1. tetragonal polymorph of HfO2 (P42/nmc) with 12.5% of its cations replaced by La, one cation plane normal to the polar phase's b axis being filled before the adjacent one is started, and 3.12% of its O sites left vacant to balance the charge, stress-free, Hf28La4O62 cell: LDA (remark: the same calculation in r2SCAN+rVV10 missed its lab check; the tetragonal cell is distorted, and is tetragonal only on average) mean static relative permittivity at constant strain 28.9, minimum principal value of the static relative permittivity tensor at fixed strain 27.1, intermediate principal static dielectric constant at constant strain 28.0, maximum principal static dielectric constant, strain-clamped 31.7
2. (Pb + Ta)-doped rutile TiO2 (16-f.u. cell, Ti sites substituted with 1 Pb and 2 Ta), lowest arrangement found, stress-free, space group P1, the ideal rutile cell's axes a ≤ b, single domain at 0 K and fixed strain: r²SCAN+rVV10 with PBEsol's Born charges and ε∞ (remark: this method missed its lab check; the rutile cell can't hold a distortion that may lower it; the cell is polar, so this may be a frozen ferroelectric's response; the gap is narrow, which makes responses unsure; undoped rutile TiO2 comes out much too soft) Tr(ε_static)/3 203, static dielectric constant along a 146, static dielectric constant along b 147, static dielectric constant along c 314
3. monoclinic Hf0.75Zr0.25O2 (P21/c) alloyed with Ti at 6.25% of the metal sites, stress-free, one quasi-random Hf23Zr7Ti2O64 cell: r²SCAN+rVV10 mean static relative permittivity at constant strain 19.0, minimum principal value of the static relative permittivity tensor at fixed strain 15.2, intermediate principal static dielectric constant at constant strain 19.9, maximum principal static dielectric constant, strain-clamped 22.0
4. (Zn, Mo)-codoped t-ZrO2 (P42/nmc) with dopants on 6.25% and 6.25% of cation sites, respectively, stress-free, one quasi-random Zr28Zn2Mo2O64 cell: GGA-PBEsol (remark: the same calculation in r2SCAN+rVV10 missed its lab check; the tetragonal cell is distorted, and is tetragonal only on average; the cell is held, and may deform if free) mean static relative permittivity at constant strain 40.2, minimum principal value of the static relative permittivity tensor at fixed strain 22.6, intermediate principal static dielectric constant at constant strain 42.3, maximum principal static dielectric constant, strain-clamped 55.6
5. a (001) superlattice of rock-salt MgO and ZnO, 1 and 1 cation planes in turn, stress-free, space group P4/mmm, pseudocubic axes a ≤ b, single domain at 0 K and fixed strain: LDA (remark: not checked against measurements; r2SCAN+rVV10 misses the rise in permittivity seen in real (Be,Mg)O films) Tr(ε_static)/3 15.2, out-of-plane static relative permittivity 14.8, static dielectric constant along a 15.4, static dielectric constant along b 15.4, static dielectric constant along c 14.8
6. Pca2₁ HfO2 with 6.25% Sc on cation sites and 3.12% H on anion sites, stress-free, one quasi-random Hf30Sc2O62H2 cell: LDA mean static relative permittivity at constant strain 20.7, long-axis (a) static dielectric constant, strain-clamped 18.6, b-axis static k value at fixed strain 22.4, static dielectric constant parallel to the polarization axis c at constant strain 21.2
7. Zn/Nb-substituted CaTiO3 in the perovskite structure (1 Ti-site Zn and 2 Ti-site Nb per 8 f.u.), lowest arrangement found, stress-free, space group P1, pseudocubic axes a ≤ b ≤ c, single domain at 0 K and fixed strain: GGA-PBEsol (remark: the same calculation in r2SCAN+rVV10 missed its lab check; the cell is polar, so this may be a frozen ferroelectric's response; r2SCAN+rVV10 overestimates undoped CaTiO3's permittivity) Tr(ε_static)/3 172, static dielectric constant along a 168, static dielectric constant along b 223, static dielectric constant along c 124
8. 16-formula-unit anatase TiO2 cell containing 1 La_Ti and 1 Cl_O, lowest arrangement found, stress-free, space group P1, the ideal anatase cell's axes a ≤ b, single domain at 0 K and fixed strain: GGA-PBEsol (remark: the same calculation in r2SCAN+rVV10 missed its lab check; the cell is polar, so this may be a frozen ferroelectric's response) Tr(ε_static)/3 39.9, static dielectric constant along a 47.6, static dielectric constant along b 47.8, static dielectric constant along c 24.2
9. tetragonal (P42/nmc) ZrO2 with Ca on 3.12% of the cation sites and W on 3.12% of the cation sites, stress-free, one quasi-random Zr30CaWO64 cell: r²SCAN (remark: the same calculation in r2SCAN+rVV10 missed its lab check) mean static relative permittivity at constant strain 56.7, minimum principal value of the static relative permittivity tensor at fixed strain 20.0, intermediate principal static dielectric constant at constant strain 61.8, maximum principal static dielectric constant, strain-clamped 88.3
10. polar orthorhombic (Pca21) Hf0.5Zr0.5O2 with C on 1.56% of the anion sites and compensating vacancies on 1.56% of the O sites, stress-free, one quasi-random Hf16Zr16CO62 cell: r²SCAN+rVV10 mean static relative permittivity at constant strain 24.6, long-axis (a) static dielectric constant, strain-clamped 20.1, b-axis static k value at fixed strain 26.7, static dielectric constant parallel to the polarization axis c at constant strain 27.1
11. (111)-oriented rock-salt MgO/ZnO superlattice, 3 and 1 cation planes in turn, stress-free, space group R-3m, pseudocubic axes a ≤ b ≤ c, single domain at 0 K and fixed strain: r²SCAN+rVV10 with PBEsol's Born charges and ε∞ (remark: not checked against measurements; r2SCAN+rVV10 misses the rise in permittivity seen in real (Be,Mg)O films) Tr(ε_static)/3 12.0, out-of-plane static relative permittivity 11.1, static dielectric constant along a 12.0, static dielectric constant along b 12.0, static dielectric constant along c 12.0
12. 16-formula-unit anatase TiO2 cell containing 1 Sb_Ti and 1 N_O, lowest arrangement found, stress-free, space group Pm, the ideal anatase cell's axes a ≤ b, single domain at 0 K and fixed strain: LDA (remark: the same calculation in r2SCAN+rVV10 missed its lab check) Tr(ε_static)/3 40.4, static dielectric constant along a 47.0, static dielectric constant along b 48.4, static dielectric constant along c 25.9
13. perovskite CaTiO3 with 1 Ca replaced by Cd in a supercell of 8 formula units, stress-free, space group Pm, pseudocubic axes a ≤ b ≤ c, single domain at 0 K and fixed strain: GGA-PBEsol (remark: the same calculation in r2SCAN+rVV10 missed its lab check; the perovskite cell's tilts and polarity may come from its cation order; the cell is polar, so this may be a frozen ferroelectric's response; r2SCAN+rVV10 overestimates undoped CaTiO3's permittivity) Tr(ε_static)/3 196, static dielectric constant along a 259, static dielectric constant along b 209, static dielectric constant along c 119
14. polar Pca2₁ phase of Hf0.5Zr0.5O2 doped with N on 3.12% of anion sites and compensated by vacancies on 1.56% of O sites, (111) film at 0% biaxial strain, one quasi-random Hf16Zr16O61N2 cell: LDA (remark: not checked against measurements) mean static relative permittivity at constant strain 22.7, out-of-plane static dielectric constant at fixed strain 22.7, one third of the trace of the optical dielectric tensor 5.42, long-axis (a) static dielectric constant, strain-clamped 20.3, b-axis static k value at fixed strain 24.3, static dielectric constant parallel to the polarization axis c at constant strain 23.6